TbAgTe2 in P-421m, at 1 GPa / HSE06 hybrid DFT / highest spin moment of any atom 5.917 Bohr magnetons